Relaxed structures from a DFT study of Sb substituting for Si at the coincidence interface of Si-terminated CoSi2(111) with bcc Ta(110)

They can include metastable forms and reference structures, such as a clean host or a free molecule. Learned potentials proposed many of the starting structures, and made any amorphous part.

A periodic cell (Co40SbSi79Ta64), relaxed in r2SCAN with the first 46 atoms held:
184
Lattice="-7.5171 6.51 0 -11.2757 -6.51 0 -0.9638 0.3663 21.6601" pbc="T T T"
Co -14.222 -3.535 0.444
Co -8.584 -0.28 0.444
Si -12.315 -4.67 0.644
Si -6.677 -1.415 0.644
Si -8.768 -4.629 0.677
Si -3.13 -1.374 0.677
Si -12.531 1.862 0.696
Si -6.893 5.117 0.696
Si -10.67 -1.389 0.8
Si -14.338 -1.29 0.833
Si -5.032 1.866 0.8
Si -8.7 1.965 0.833
Ta -9.664 -2.753 18.799
Ta -4.026 0.502 18.799
Ta -12.078 1.443 18.819
Ta -6.44 4.698 18.819
Ta -12.563 -4.245 18.931
Ta -6.924 -0.99 18.931
Ta -17.401 0.978 18.903
Ta -14.606 2.638 18.903
Ta -11.763 4.233 18.903
Ta -8.968 5.893 18.903
Ta -15.198 -3.142 18.991
Ta -12.2 -1.425 18.959
Ta -14.822 -0.315 18.952
Ta -9.559 0.113 18.991
Ta -6.562 1.83 18.959
Ta -9.183 2.94 18.952
Si -11.538 -5.493 20.914
Si -13.61 -2.161 20.919
Si -5.9 -2.238 20.914
Si -7.972 1.094 20.919
Si -15.421 1.192 20.938
Si -9.783 4.447 20.938
Si -9.727 -1.806 21.067
Si -11.273 0.977 21.098
Si -4.089 1.449 21.067
Si -5.635 4.232 21.098
Co -11.519 -3.186 21.329
Co -5.881 0.069 21.329
Co -7.893 -3.146 21.434
Co -13.409 0.112 21.387
Co -2.255 0.109 21.434
Co -7.771 3.367 21.387
Co -17.198 -0.037 21.517
Co -11.56 3.218 21.517
Si -10.67 -3.488 2.178
Si -6.951 -3.495 2.164
Si -16.324 -0.26 2.221
Si -12.575 -0.229 2.226
Si -5.031 -0.231 2.177
Si -1.307 -0.237 2.165
Si -10.688 2.996 2.219
Si -6.937 3.028 2.228
Si -14.585 -3.431 2.567
Si -8.953 -0.175 2.567
Co -8.83 -4.578 2.941
Co -12.612 -4.512 2.862
Co -6.98 -1.256 2.852
Co -3.187 -1.32 2.936
Co -12.608 1.934 2.95
Co -6.967 5.193 2.957
Co -14.461 -1.265 3.115
Co -10.784 -1.349 3.065
Co -5.143 1.908 3.061
Co -8.827 1.996 3.113
Si -10.729 -5.656 3.704
Si -8.826 -2.419 3.744
Si -5.092 -2.402 3.679
Si -3.184 0.839 3.748
Si -14.472 0.893 3.811
Si -10.767 0.893 3.85
Si -8.828 4.149 3.816
Si -12.614 -2.385 3.897
Si -6.977 0.871 3.883
Si -5.126 4.15 3.852
Si -12.596 -4.561 5.204
Si -8.815 -4.592 5.248
Si -6.968 -1.313 5.191
Si -3.159 -1.331 5.234
Si -10.755 -1.278 5.347
Si -12.627 1.913 5.275
Si -5.109 1.989 5.337
Si -6.986 5.181 5.283
Si -14.485 -1.298 5.398
Si -8.846 1.962 5.392
Co -10.755 -5.686 5.992
Co -8.795 -2.35 6.021
Co -5.108 -2.436 5.953
Co -3.15 0.917 6.031
Co -14.488 0.87 6.136
Co -8.848 4.137 6.15
Co -12.605 -2.437 6.245
Co -6.958 0.821 6.22
Co -10.751 0.884 6.156
Co -5.11 4.138 6.163
Si -10.631 -3.516 6.54
Si -4.987 -0.264 6.462
Si -14.547 -3.458 6.926
Si -7 -3.475 6.863
Si -16.409 -0.181 6.883
Si -12.629 -0.204 6.935
Si -8.91 -0.209 6.919
Si -1.366 -0.211 6.877
Si -10.755 3.072 6.87
Si -6.988 3.074 6.924
Si -5.166 -2.419 8.197
Si -10.881 -5.669 8.28
Si -8.974 -2.359 8.258
Si -3.251 0.966 8.304
Si -14.562 0.918 8.391
Si -10.837 0.958 8.422
Si -7.27 1.052 8.397
Si -8.931 4.213 8.418
Si -5.173 4.187 8.435
Si -12.907 -2.28 8.469
Co -5.311 -0.114 8.561
Co -11.009 -3.425 8.674
Co -16.503 -0.05 9.25
Co -7.154 -3.524 9.329
Co -12.654 -0.184 9.332
Co -7.012 3.077 9.345
Co -10.869 3.235 9.267
Co -1.5 -0.186 9.395
Co -9.085 -0.094 9.407
Co -14.665 -3.397 9.455
Si -9.295 -4.328 9.69
Si -10.83 -1.529 9.713
Si -3.642 -1.022 9.674
Si -5.177 1.727 9.71
Si -12.643 1.989 9.845
Si -7.004 5.244 9.838
Si -12.582 -4.428 9.855
Sb -6.917 -1.165 9.937
Si -14.644 -1.094 9.864
Si -9.01 2.181 9.874
Ta -11.004 -3.453 11.793
Ta -18.88 0.237 11.827
Ta -2.707 1.349 11.823
Ta -13.628 -2.343 11.851
Ta -16.303 -1.055 11.872
Ta -5.302 -0.161 11.915
Ta -13.466 0.529 11.876
Ta -8.011 0.947 11.898
Ta -10.669 2.193 11.885
Ta -13.228 3.44 11.893
Ta -7.825 3.802 11.881
Ta -8.407 -1.928 11.98
Ta -10.901 -0.584 11.991
Ta -15.994 1.727 11.975
Ta -5.251 2.685 11.979
Ta -10.343 4.981 11.954
Ta -12.507 -4.309 14.192
Ta -12.296 -1.47 14.247
Ta -6.864 -1.05 14.242
Ta -4.032 0.585 14.246
Ta -17.454 0.962 14.225
Ta -11.798 4.224 14.242
Ta -6.403 4.636 14.247
Ta -8.967 5.873 14.231
Ta -15.072 -3.08 14.256
Ta -9.706 -2.69 14.257
Ta -14.868 -0.255 14.255
Ta -9.443 0.168 14.278
Ta -12.046 1.372 14.252
Ta -6.643 1.796 14.26
Ta -14.616 2.61 14.257
Ta -9.223 3.006 14.256
Ta -11.122 -3.503 16.536
Ta -5.477 -0.246 16.544
Ta -18.84 0.169 16.537
Ta -16.027 1.794 16.549
Ta -13.202 3.424 16.547
Ta -10.381 5.051 16.544
Ta -13.688 -2.279 16.592
Ta -8.266 -1.863 16.564
Ta -16.257 -1.051 16.567
Ta -10.871 -0.649 16.575
Ta -13.461 0.556 16.557
Ta -8.046 0.978 16.603
Ta -2.624 1.392 16.55
Ta -10.617 2.204 16.567
Ta -5.225 2.606 16.573
Ta -7.815 3.811 16.554

A periodic cell (Co40SbSi79Ta64), relaxed in r2SCAN with the first 46 atoms held:
184
Lattice="-7.5171 6.51 0 -11.2757 -6.51 0 -0.9638 0.3663 21.6601" pbc="T T T"
Co -14.222 -3.535 0.444
Co -8.584 -0.28 0.444
Si -12.315 -4.67 0.644
Si -6.677 -1.415 0.644
Si -8.768 -4.629 0.677
Si -3.13 -1.374 0.677
Si -12.531 1.862 0.696
Si -6.893 5.117 0.696
Si -10.67 -1.389 0.8
Si -14.338 -1.29 0.833
Si -5.032 1.866 0.8
Si -8.7 1.965 0.833
Ta -9.664 -2.753 18.799
Ta -4.026 0.502 18.799
Ta -12.078 1.443 18.819
Ta -6.44 4.698 18.819
Ta -12.563 -4.245 18.931
Ta -6.924 -0.99 18.931
Ta -17.401 0.978 18.903
Ta -14.606 2.638 18.903
Ta -11.763 4.233 18.903
Ta -8.968 5.893 18.903
Ta -15.198 -3.142 18.991
Ta -12.2 -1.425 18.959
Ta -14.822 -0.315 18.952
Ta -9.559 0.113 18.991
Ta -6.562 1.83 18.959
Ta -9.183 2.94 18.952
Si -11.538 -5.493 20.914
Si -13.61 -2.161 20.919
Si -5.9 -2.238 20.914
Si -7.972 1.094 20.919
Si -15.421 1.192 20.938
Si -9.783 4.447 20.938
Si -9.727 -1.806 21.067
Si -11.273 0.977 21.098
Si -4.089 1.449 21.067
Si -5.635 4.232 21.098
Co -11.519 -3.186 21.329
Co -5.881 0.069 21.329
Co -7.893 -3.146 21.434
Co -13.409 0.112 21.387
Co -2.255 0.109 21.434
Co -7.771 3.367 21.387
Co -17.198 -0.037 21.517
Co -11.56 3.218 21.517
Si -10.67 -3.509 2.176
Si -6.952 -3.508 2.163
Si -16.319 -0.277 2.221
Si -1.311 -0.252 2.168
Si -12.575 -0.242 2.226
Si -5.037 -0.24 2.179
Si -10.702 2.992 2.214
Si -6.937 3.016 2.229
Si -14.579 -3.449 2.57
Si -8.96 -0.202 2.562
Co -6.987 -1.274 2.849
Co -8.826 -4.598 2.939
Co -12.614 -4.537 2.875
Co -3.2 -1.33 2.941
Co -6.963 5.178 2.948
Co -12.614 1.924 2.954
Co -10.79 -1.381 3.057
Co -14.454 -1.282 3.12
Co -5.135 1.896 3.059
Co -8.843 1.981 3.084
Si -10.727 -5.677 3.697
Si -8.827 -2.443 3.747
Si -5.108 -2.408 3.683
Si -3.197 0.819 3.769
Si -14.472 0.871 3.82
Si -10.774 0.863 3.823
Si -6.982 0.855 3.833
Si -8.839 4.14 3.785
Si -12.615 -2.418 3.909
Si -5.123 4.128 3.853
Si -12.614 -4.611 5.226
Si -8.811 -4.631 5.242
Si -6.981 -1.305 5.198
Si -10.754 -1.345 5.332
Si -3.207 -1.335 5.257
Si -12.629 1.885 5.279
Si -5.125 1.938 5.346
Si -6.973 5.145 5.274
Si -14.481 -1.337 5.407
Si -8.883 1.931 5.355
Co -10.747 -5.723 5.975
Co -8.794 -2.398 6.024
Co -5.147 -2.443 5.955
Co -10.759 0.791 6.113
Co -7.021 0.837 6.121
Co -3.188 0.867 6.064
Co -8.843 4.11 6.09
Co -14.486 0.835 6.154
Co -5.107 4.103 6.165
Co -12.603 -2.486 6.261
Si -10.627 -3.563 6.537
Si -5.08 -0.272 6.628
Si -10.774 3.018 6.706
Si -14.552 -3.507 6.944
Si -7.018 -3.519 6.853
Si -12.634 -0.254 6.942
Si -8.877 -0.254 6.894
Si -1.355 -0.251 6.864
Si -16.404 -0.218 6.89
Si -6.986 3.003 6.912
Si -10.832 -5.682 8.25
Si -5.265 -2.533 8.23
Si -8.878 -2.373 8.294
Si -3.233 0.907 8.332
Si -8.832 4.091 8.339
Si -10.776 0.744 8.38
Si -14.533 0.901 8.421
Si -7.122 0.855 8.376
Si -5.157 4.138 8.431
Si -12.901 -2.331 8.485
Co -10.991 -3.435 8.66
Co -5.234 -0.299 8.803
Co -10.807 2.925 8.921
Co -1.35 -0.213 9.289
Co -16.48 -0.065 9.265
Co -6.971 2.984 9.342
Co -7.122 -3.52 9.426
Co -12.64 -0.251 9.37
Co -8.925 -0.256 9.386
Co -14.654 -3.444 9.459
Si -9.287 -4.337 9.681
Si -10.768 -1.555 9.715
Si -5.143 1.646 9.735
Si -12.573 1.968 9.829
Si -8.985 2.032 9.769
Si -6.947 5.172 9.848
Si -12.55 -4.477 9.853
Sb -3.434 -1.384 9.904
Si -6.885 -1.244 9.873
Si -14.647 -1.137 9.856
Ta -10.975 -3.433 11.786
Ta -13.593 -2.309 11.845
Ta -8.366 -1.875 11.813
Ta -18.852 0.237 11.823
Ta -13.46 0.573 11.844
Ta -10.65 2.368 11.83
Ta -16.276 -1.055 11.888
Ta -10.872 -0.477 11.929
Ta -5.386 -0.167 11.867
Ta -8.009 0.965 11.854
Ta -2.674 1.437 11.884
Ta -13.287 3.498 11.876
Ta -7.814 3.815 11.894
Ta -15.984 1.744 11.953
Ta -5.245 2.673 11.972
Ta -10.262 5.142 12.409
Ta -12.476 -4.242 14.205
Ta -9.687 -2.645 14.202
Ta -12.264 -1.427 14.22
Ta -6.902 -1.016 14.21
Ta -14.844 -0.234 14.243
Ta -9.445 0.197 14.238
Ta -17.422 0.996 14.207
Ta -12.032 1.399 14.215
Ta -6.644 1.81 14.248
Ta -14.626 2.633 14.228
Ta -15.053 -3.06 14.26
Ta -4.047 0.619 14.265
Ta -9.214 3.026 14.268
Ta -11.878 4.22 14.323
Ta -6.362 4.636 14.255
Ta -8.856 5.955 14.384
Ta -11.107 -3.469 16.528
Ta -8.274 -1.853 16.548
Ta -5.49 -0.237 16.55
Ta -16.02 1.807 16.541
Ta -13.673 -2.255 16.597
Ta -16.236 -1.047 16.568
Ta -10.862 -0.632 16.562
Ta -18.808 0.203 16.573
Ta -13.451 0.566 16.552
Ta -8.052 0.986 16.582
Ta -2.618 1.419 16.568
Ta -10.622 2.216 16.57
Ta -5.218 2.608 16.569
Ta -13.219 3.427 16.562
Ta -7.803 3.817 16.563
Ta -10.386 5.064 16.589

A periodic cell (Co40SbSi79Ta64), relaxed in r2SCAN with the first 46 atoms held:
184
Lattice="-7.5171 6.51 0 -11.2757 -6.51 0 -0.9638 0.3663 21.6601" pbc="T T T"
Co -14.222 -3.535 0.444
Co -8.584 -0.28 0.444
Si -12.315 -4.67 0.644
Si -6.677 -1.415 0.644
Si -8.768 -4.629 0.677
Si -3.13 -1.374 0.677
Si -12.531 1.862 0.696
Si -6.893 5.117 0.696
Si -10.67 -1.389 0.8
Si -14.338 -1.29 0.833
Si -5.032 1.866 0.8
Si -8.7 1.965 0.833
Ta -9.664 -2.753 18.799
Ta -4.026 0.502 18.799
Ta -12.078 1.443 18.819
Ta -6.44 4.698 18.819
Ta -12.563 -4.245 18.931
Ta -6.924 -0.99 18.931
Ta -17.401 0.978 18.903
Ta -14.606 2.638 18.903
Ta -11.763 4.233 18.903
Ta -8.968 5.893 18.903
Ta -15.198 -3.142 18.991
Ta -12.2 -1.425 18.959
Ta -14.822 -0.315 18.952
Ta -9.559 0.113 18.991
Ta -6.562 1.83 18.959
Ta -9.183 2.94 18.952
Si -11.538 -5.493 20.914
Si -13.61 -2.161 20.919
Si -5.9 -2.238 20.914
Si -7.972 1.094 20.919
Si -15.421 1.192 20.938
Si -9.783 4.447 20.938
Si -9.727 -1.806 21.067
Si -11.273 0.977 21.098
Si -4.089 1.449 21.067
Si -5.635 4.232 21.098
Co -11.519 -3.186 21.329
Co -5.881 0.069 21.329
Co -7.893 -3.146 21.434
Co -13.409 0.112 21.387
Co -2.255 0.109 21.434
Co -7.771 3.367 21.387
Co -17.198 -0.037 21.517
Co -11.56 3.218 21.517
Si -10.668 -3.494 2.178
Si -6.946 -3.498 2.165
Si -16.319 -0.262 2.218
Si -12.574 -0.234 2.228
Si -5.035 -0.236 2.175
Si -1.31 -0.241 2.163
Si -10.688 2.989 2.221
Si -6.935 3.021 2.227
Si -14.587 -3.44 2.567
Si -8.953 -0.194 2.568
Co -8.824 -4.58 2.942
Co -12.613 -4.519 2.865
Co -6.976 -1.264 2.864
Co -3.196 -1.324 2.935
Co -6.961 5.19 2.945
Co -12.605 1.929 2.956
Co -10.785 -1.36 3.067
Co -14.461 -1.27 3.118
Co -5.145 1.9 3.067
Co -8.823 1.975 3.111
Si -10.721 -5.66 3.696
Si -5.096 -2.41 3.698
Si -8.826 -2.425 3.759
Si -3.19 0.832 3.753
Si -14.471 0.885 3.818
Si -8.83 4.142 3.773
Si -5.122 4.141 3.849
Si -12.616 -2.387 3.898
Si -10.767 0.879 3.855
Si -6.974 0.858 3.898
Si -12.6 -4.553 5.197
Si -3.198 -1.351 5.222
Si -6.97 -1.319 5.209
Si -8.801 -4.592 5.251
Si -12.628 1.903 5.278
Si -5.106 1.959 5.343
Si -6.964 5.17 5.253
Si -14.485 -1.304 5.405
Si -10.754 -1.3 5.351
Si -8.851 1.927 5.392
Co -10.732 -5.687 5.979
Co -8.796 -2.359 6.042
Co -5.129 -2.444 5.986
Co -3.162 0.901 6.048
Co -14.48 0.868 6.149
Co -8.849 4.119 6.055
Co -10.751 0.849 6.168
Co -5.108 4.123 6.163
Co -12.607 -2.451 6.251
Co -6.963 0.8 6.254
Si -10.626 -3.527 6.548
Si -4.99 -0.28 6.543
Si -1.331 -0.163 6.667
Si -10.833 3.016 6.824
Si -14.549 -3.475 6.944
Si -7.011 -3.482 6.885
Si -16.402 -0.19 6.879
Si -8.907 -0.229 6.939
Si -6.946 3.006 6.886
Si -12.635 -0.221 6.951
Si -10.915 -5.687 8.3
Si -5.259 -2.419 8.283
Si -8.917 -2.334 8.312
Si -3.248 0.927 8.337
Si -14.564 0.937 8.412
Si -10.826 0.901 8.446
Si -5.179 4.168 8.437
Sb -8.941 4.258 8.445
Si -12.91 -2.293 8.472
Si -7.264 0.967 8.479
Co -11.004 -3.433 8.67
Co -5.361 -0.168 8.662
Co -16.493 -0.054 9.219
Co -10.937 3.165 9.302
Co -7.15 -3.458 9.392
Co -12.658 -0.213 9.355
Co -9.015 -0.187 9.432
Co -6.987 3.033 9.417
Co -14.667 -3.405 9.456
Co -1.513 -0.121 9.597
Si -9.285 -4.329 9.68
Si -10.82 -1.545 9.716
Si -5.161 1.702 9.732
Si -3.715 -1.039 9.768
Si -12.575 -4.391 9.897
Si -6.925 -1.183 9.862
Si -14.658 -1.1 9.871
Si -12.678 1.949 9.856
Si -9.046 2.061 9.917
Si -6.906 5.253 9.956
Ta -10.982 -3.436 11.811
Ta -8.34 -1.899 11.826
Ta -5.373 -0.179 11.829
Ta -2.732 1.367 11.849
Ta -13.244 3.496 11.826
Ta -13.617 -2.339 11.851
Ta -16.274 -1.033 11.92
Ta -18.885 0.26 11.891
Ta -13.46 0.534 11.896
Ta -7.992 0.914 11.887
Ta -10.684 2.217 11.916
Ta -7.838 3.804 11.911
Ta -10.878 -0.572 11.973
Ta -15.98 1.755 11.964
Ta -5.27 2.701 11.98
Ta -10.356 5.01 12.003
Ta -12.502 -4.295 14.211
Ta -9.683 -2.672 14.223
Ta -12.278 -1.463 14.242
Ta -6.871 -1.044 14.207
Ta -4.056 0.584 14.235
Ta -17.441 0.983 14.233
Ta -14.609 2.627 14.236
Ta -11.819 4.232 14.232
Ta -15.07 -3.082 14.26
Ta -14.857 -0.247 14.262
Ta -9.44 0.171 14.264
Ta -12.044 1.379 14.257
Ta -6.646 1.796 14.256
Ta -9.227 3.011 14.271
Ta -6.401 4.639 14.26
Ta -8.977 5.887 14.259
Ta -11.114 -3.497 16.535
Ta -8.266 -1.861 16.549
Ta -5.482 -0.242 16.534
Ta -18.839 0.177 16.545
Ta -16.024 1.803 16.545
Ta -13.207 3.43 16.54
Ta -10.39 5.057 16.55
Ta -13.68 -2.28 16.594
Ta -16.253 -1.048 16.57
Ta -10.863 -0.651 16.571
Ta -13.454 0.557 16.556
Ta -8.048 0.978 16.597
Ta -2.629 1.396 16.551
Ta -10.621 2.208 16.573
Ta -5.225 2.607 16.573
Ta -7.818 3.813 16.562

A periodic cell (Co40SbSi79Ta64), relaxed in r2SCAN with the first 46 atoms held:
184
Lattice="-7.5171 6.51 0 -11.2757 -6.51 0 -0.9638 0.3663 21.6601" pbc="T T T"
Co -14.222 -3.535 0.444
Co -8.584 -0.28 0.444
Si -12.315 -4.67 0.644
Si -6.677 -1.415 0.644
Si -8.768 -4.629 0.677
Si -3.13 -1.374 0.677
Si -12.531 1.862 0.696
Si -6.893 5.117 0.696
Si -10.67 -1.389 0.8
Si -14.338 -1.29 0.833
Si -5.032 1.866 0.8
Si -8.7 1.965 0.833
Ta -9.664 -2.753 18.799
Ta -4.026 0.502 18.799
Ta -12.078 1.443 18.819
Ta -6.44 4.698 18.819
Ta -12.563 -4.245 18.931
Ta -6.924 -0.99 18.931
Ta -17.401 0.978 18.903
Ta -14.606 2.638 18.903
Ta -11.763 4.233 18.903
Ta -8.968 5.893 18.903
Ta -15.198 -3.142 18.991
Ta -12.2 -1.425 18.959
Ta -14.822 -0.315 18.952
Ta -9.559 0.113 18.991
Ta -6.562 1.83 18.959
Ta -9.183 2.94 18.952
Si -11.538 -5.493 20.914
Si -13.61 -2.161 20.919
Si -5.9 -2.238 20.914
Si -7.972 1.094 20.919
Si -15.421 1.192 20.938
Si -9.783 4.447 20.938
Si -9.727 -1.806 21.067
Si -11.273 0.977 21.098
Si -4.089 1.449 21.067
Si -5.635 4.232 21.098
Co -11.519 -3.186 21.329
Co -5.881 0.069 21.329
Co -7.893 -3.146 21.434
Co -13.409 0.112 21.387
Co -2.255 0.109 21.434
Co -7.771 3.367 21.387
Co -17.198 -0.037 21.517
Co -11.56 3.218 21.517
Si -10.672 -3.488 2.179
Si -6.95 -3.495 2.166
Si -16.327 -0.258 2.219
Si -12.574 -0.227 2.224
Si -5.034 -0.24 2.174
Si -1.316 -0.239 2.165
Si -10.691 2.992 2.22
Si -6.942 3.025 2.226
Si -14.59 -3.438 2.567
Si -8.953 -0.178 2.567
Co -8.831 -4.576 2.943
Co -12.618 -4.514 2.866
Co -6.979 -1.262 2.864
Co -3.195 -1.326 2.943
Co -6.978 5.192 2.95
Co -12.609 1.935 2.957
Co -14.459 -1.262 3.107
Co -10.784 -1.349 3.068
Co -5.15 1.896 3.055
Co -8.829 1.991 3.115
Si -10.731 -5.659 3.7
Si -5.096 -2.405 3.706
Si -3.192 0.828 3.747
Si -8.829 -2.416 3.756
Si -14.472 0.895 3.818
Si -8.838 4.147 3.818
Si -5.135 4.147 3.813
Si -12.612 -2.383 3.896
Si -10.771 0.891 3.854
Si -6.984 0.862 3.892
Si -12.599 -4.569 5.204
Si -8.817 -4.571 5.241
Si -6.968 -1.315 5.208
Si -3.185 -1.345 5.25
Si -12.628 1.92 5.287
Si -5.128 1.951 5.321
Si -6.999 5.178 5.271
Si -14.475 -1.27 5.377
Si -10.753 -1.273 5.351
Si -8.868 1.953 5.39
Co -10.764 -5.686 5.99
Co -5.124 -2.439 5.992
Co -8.802 -2.347 6.043
Co -3.164 0.889 6.031
Co -5.102 4.123 6.073
Co -6.972 0.808 6.246
Co -14.493 0.888 6.155
Co -10.752 0.884 6.164
Co -8.862 4.132 6.154
Co -12.595 -2.421 6.256
Si -10.633 -3.518 6.547
Si -4.997 -0.275 6.54
Si -14.479 -3.506 6.75
Si -16.411 -0.116 6.827
Si -7.009 -3.46 6.888
Si -12.633 -0.195 6.946
Si -8.918 -0.209 6.934
Si -1.371 -0.217 6.888
Si -7.052 3.01 6.874
Si -10.782 3.074 6.896
Si -10.88 -5.65 8.282
Si -5.248 -2.4 8.284
Si -8.915 -2.3 8.315
Si -3.28 0.977 8.324
Si -10.814 0.938 8.434
Si -14.577 0.966 8.421
Si -8.946 4.201 8.427
Si -12.933 -2.296 8.494
Si -7.274 0.969 8.475
Sb -5.134 4.169 8.464
Co -11.003 -3.405 8.669
Co -5.358 -0.155 8.663
Co -12.646 -0.168 9.316
Co -16.515 0.014 9.331
Co -10.881 3.224 9.271
Co -7.14 -3.429 9.392
Co -9.029 -0.151 9.447
Co -1.514 -0.169 9.373
Co -7.075 3.032 9.404
Co -14.599 -3.433 9.636
Si -9.286 -4.269 9.701
Si -10.829 -1.52 9.713
Si -3.64 -1.044 9.68
Si -5.181 1.655 9.81
Si -12.649 1.985 9.845
Si -12.541 -4.437 9.888
Si -6.928 -1.16 9.865
Si -9.046 2.146 9.877
Si -7.088 5.263 9.901
Si -14.584 -0.996 9.979
Ta -10.978 -3.435 11.816
Ta -8.335 -1.912 11.822
Ta -5.342 -0.217 11.828
Ta -7.975 0.908 11.845
Ta -2.707 1.343 11.85
Ta -13.236 3.486 11.833
Ta -13.61 -2.343 11.915
Ta -16.3 -1.058 11.912
Ta -18.879 0.256 11.861
Ta -13.424 0.559 11.922
Ta -10.661 2.203 11.897
Ta -7.821 3.776 11.914
Ta -10.861 -0.579 11.984
Ta -15.97 1.725 11.96
Ta -5.245 2.673 12.026
Ta -10.338 4.99 11.955
Ta -12.492 -4.306 14.213
Ta -9.674 -2.678 14.223
Ta -6.86 -1.058 14.204
Ta -4.044 0.569 14.236
Ta -17.435 0.978 14.232
Ta -14.604 2.623 14.239
Ta -11.804 4.227 14.225
Ta -8.969 5.875 14.241
Ta -15.066 -3.089 14.284
Ta -12.269 -1.464 14.255
Ta -14.855 -0.244 14.267
Ta -9.424 0.168 14.258
Ta -12.032 1.383 14.26
Ta -6.646 1.779 14.253
Ta -9.222 3.003 14.264
Ta -6.4 4.634 14.264
Ta -11.111 -3.499 16.535
Ta -8.261 -1.866 16.547
Ta -5.476 -0.247 16.534
Ta -18.838 0.174 16.539
Ta -16.02 1.801 16.544
Ta -13.2 3.429 16.541
Ta -10.385 5.055 16.544
Ta -13.679 -2.28 16.601
Ta -16.252 -1.048 16.573
Ta -10.858 -0.651 16.574
Ta -13.452 0.556 16.56
Ta -8.045 0.972 16.595
Ta -2.624 1.391 16.552
Ta -10.615 2.207 16.569
Ta -5.225 2.602 16.578
Ta -7.817 3.811 16.559
